First-principles data

Q: What does r²SCAN+rVV10 give for AlMe3 adsorbed on α-cristobalite SiO2(101) with 4.9 F per nm² (adsorbed without dissociation, 0.61/nm²)?
A: The shortest bond from adsorbate Al to surface F is 2.23 Å and the largest change in Al-C bond length on adsorption is 0.014 Å.

Task: estimate the B2GP-PLYP-D3(BJ)//ωB97X-D3(BJ) result for the gas-phase dissociative electron attachment e⁻ + AlMe(hfac) → Al(hfac) + CH3⁻ (hfac: hexafluoroacetylacetonato) (remark: not checked against measurements).
Answer: thermochemical threshold energy at 0 K 3.00 eV

Q: What does DFT-r2SCAN give for an O atom (bonded to 1 Ga and 3 Zn; 3.37 Å from the defect) at interstitial H (charge +1; as a hydroxyl; nearest metals Zn at 2.5 Å, Zn at 2.5 Å, In at 2.7 Å, Zn at 2.7 Å and In at 3.0 Å) in amorphous phase of In-Ga-Zn-O with 2:1:3 cation stoichiometry (remark: not checked against measurements; a learned potential made the glass; without the cell's charged background, about 0.2 eV higher per unit of positive charge; with the core hole its sign may differ)?
A: The initial-state O 1s binding-energy shift (relative to its element's mean in the defect-free film) is 0.20 eV and the initial-state O 1s binding-energy shift (relative to the same atom without the defect) is 0.04 eV.

Task: estimate the rev-vdW-DF2 result for an ordered monolayer of the carboxylic acid C3H6O2 (R-COOH → RCOO* + ½ H2, R = ethyl) on clean copper (111) surface (3.64 × 10¹⁴ molecules/cm², 1 per cell) (remark: this kind of calculation missed its lab check; such changes were mostly too negative).
Answer: change in work function on coating -1.01 eV

Task: estimate the RPBE//rev-vdW-DF2 result for the reaction RhCp(CO)2* → RhCp(CO)* + CO* on Rh(111) precovered with 1.3 (Cp) per nm² (1.57 nm² of surface per periodic cell) (remark: it may split as it lands).
Answer: activation barrier from the adsorbed reactant 0.09 eV

Task: estimate the DFT-r2SCAN result for a Si interstitial (Si_i) in lutetium monosilicide (LuSi) (No. 63) (lowest-energy non-dumbbell interstitial found, in an open site).
Answer: relaxation volume (96-site supercell) 18.4 Å³ and Bader charge of the interstitial Si atom -1.10 e

Q: What does r²SCAN+rVV10 give for the reaction [C2H5O]* + Ru(EtCp)2 → EtCp* + [C2H5O]Ru(EtCp) (Ru(EtCp)2 = bis(ethylcyclopentadienyl)ruthenium) at a full inhibitor layer of ethanol (bound by EtOH → C2H5O* + ½ H2; 5.9 per nm²) on bare Mo(110) (1.54 nm² cell) (remark: not checked against measurements; a structure isn't fully relaxed; an inhibitor lifts off the surface, over an unknown barrier; from a constrained structure, not a true saddle)?
A: The transition-state energy (relative to the separated reactants) is 4.86 eV and the activation barrier (from the adsorbed state) is 5.55 eV.

Task: estimate the transition-state theory on HSE06-D3(BJ)//r²SCAN+rVV10 result for tricarbonyl(trimethylenemethane)ruthenium adsorbed on a full inhibitor layer of butylphosphonic acid (bound by BuPO3H2 + OH* → PC4H10O3* + H2O; 3.4 per nm²), less one molecule per cell, on amorphous TiO2 with 4.1 OH per nm² (1.46 nm² cell, gas at 10 Pa) (remark: not checked against measurements; a better pose may have been missed; one patch of a glass that a learned potential made; the reference layer relaxed to a lower form; with estimated vibrations).
Answer: log10 of the equilibrium fractional coverage by the intact molecule, ignoring reactions (250 °C) -9.1